DFT results

compound	space group	system	theory	remark	result
rutile germanium dioxide	P4₂/mnm	palladium dopant on a germanium site (Pd_Ge), Δμi = 0 for all elements, relative to the elemental phases	r²SCAN with HSE06 band edges	not checked against measurements	E_form (EF at midgap) 4.26 eV; most stable charge state with the Fermi level at midgap 0.00 e
normal spinel magnesium aluminate	-	lead dopant on an aluminum site (Pb_Al), Δμi = 0 for all elements, relative to the elemental phases	r²SCAN with HSE06 band edges	not checked against measurements	E_form (EF at midgap) 8.31 eV; most stable charge state with the Fermi level at midgap 1 e
tetragonal ordered In₀.₅Al₀.₅P	P4̄m2	zinc dopant on an aluminum site (Zn_Al), Δμi = 0 for all elements, relative to the elemental phases	HSE06	not checked against measurements	E_form (EF at midgap) 0.86 eV; most stable charge state with the Fermi level at midgap -1 e; formation energy at the VBM for charge state 0 1.80 eV; formation energy at the VBM for charge state -1 2.00 eV
rhombohedral ordered PbZr₀.₅Ti₀.₅O₃	R3m	ruthenium dopant on a zirconium site (Ru_Zr), Δμi = 0 for all elements, relative to the elemental phases	HSE06	a hybrid suits this metal reservoir poorly; not checked against measurements	E_form (EF at midgap) 7.80 eV; most stable charge state with the Fermi level at midgap 0.00 e; formation energy at the VBM for charge state +3 5.64 eV; formation energy at the VBM for charge state +2 5.90 eV; formation energy at the VBM for charge state +1 6.25 eV; formation energy at the VBM for charge state 0 7.80 eV
monoclinic YAl₃N₄ (yttrium aluminum nitride)	Cm	erbium dopant on an yttrium site (Er_Y), ordered alloy, chemical potentials referenced to the elemental phases	HSE06	a hybrid suits this metal reservoir poorly; the guest's 4f shell is frozen; not checked against measurements	E_form (EF at midgap) -0.04 eV; most stable charge state with the Fermi level at midgap 0.00 e; formation energy at the VBM for charge state +1 -0.48 eV; formation energy at the VBM for charge state 0 -0.04 eV
2H-molybdenum ditelluride	P6₃/mmc	vanadium dopant on a molybdenum site, Δμi = 0 for all elements, relative to the elemental phases	rev-vdW-DF2 with HSE06 band edges	not checked against measurements	E_form (EF at midgap) -0.20 eV; most stable charge state with the Fermi level at midgap -1 e
hexagonal La2O3	P-3m1	interstitial Co, with the pure elements as reservoirs	r²SCAN with HSE06 band edges	a lower state may be missing; not checked against measurements	E_form (EF at midgap) 2.49 eV; most stable charge state with the Fermi level at midgap 1 e
cubic ordered Ga₀.₂₅Al₀.₇₅P	P4̄3m	silicon dopant on a phosphorus site (Si_P), ordered alloy, chemical potentials referenced to the elemental phases	HSE06	not checked against measurements	E_form (EF at midgap) 2.40 eV; most stable charge state with the Fermi level at midgap -1 e; formation energy at the VBM for charge state +1 2.74 eV; formation energy at the VBM for charge state 0 2.91 eV; formation energy at the VBM for charge state -1 3.56 eV
InAl3P4	P-43m	Fe on Al's site, an ordered alloy, with the pure elements as reservoirs	rev-vdW-DF2 with HSE06 band edges	not checked against measurements	E_form (EF at midgap) 2.37 eV; most stable charge state with the Fermi level at midgap 0.00 e
cubic zinc sulfide	-	iodine dopant on a sulfur site (I_S), Δμi = 0 for all elements, relative to the elemental phases	r²SCAN with HSE06 band edges	not converged with the cell's size; not checked against measurements	E_form (EF at midgap) 1.47 eV; most stable charge state with the Fermi level at midgap 1 e
cubic ordered In₀.₇₅Al₀.₂₅As	P4̄3m	beryllium dopant on an indium site (Be_In), ordered alloy, chemical potentials referenced to the elemental phases	r²SCAN+rVV10 with HSE06 band edges	not checked against measurements	E_form (EF at midgap) 0.72 eV; most stable charge state with the Fermi level at midgap -1 e
cubic ordered Mg₀.₁₂₅Zn₀.₈₇₅Se	F4̄3m	hafnium dopant on a magnesium site (Hf_Mg), ordered alloy, chemical potentials referenced to the elemental phases	r²SCAN with HSE06 band edges	not checked against measurements	E_form (EF at midgap) 1.03 eV; most stable charge state with the Fermi level at midgap 2 e
triclinic ordered GeSe₀.₂₅S₀.₇₅	P1̄	tungsten dopant on a germanium site (W_Ge), ordered alloy, Wyckoff site 2i with 3 S neighbors at an average distance of 2.44 Å, chemical potentials of the pure elements	rev-vdW-DF2 with HSE06 band edges	not checked against measurements	E_form (EF at midgap) 2.26 eV; most stable charge state with the Fermi level at midgap 0.00 e
Al7BN8	Cm, monoclinic	Er-on-B substitution, ordered compound, μi set to the pure elements	rev-vdW-DF2 with HSE06 band edges	not converged with the cell's size; the guest's 4f shell is frozen; not checked against measurements	E_form (EF at midgap) -1.73 eV; most stable charge state with the Fermi level at midgap 0.00 e
BiSbTe3	P2/m	Mo on Bi's site, an ordered alloy, with the pure elements as reservoirs	HSE06	an unsure finite-size correction; a hybrid suits this metal reservoir poorly; not checked against measurements	E_form (EF at midgap) 0.45 eV; most stable charge state with the Fermi level at midgap 0.00 e; formation energy at the VBM for charge state 0 0.45 eV
wurtzite CdS	P63mc	interstitial Ar, with the pure elements as reservoirs	rev-vdW-DF2 with HSE06 band edges	a lower state may be missing; not checked against measurements	E_form (EF at midgap) 2.13 eV; most stable charge state with the Fermi level at midgap 0.00 e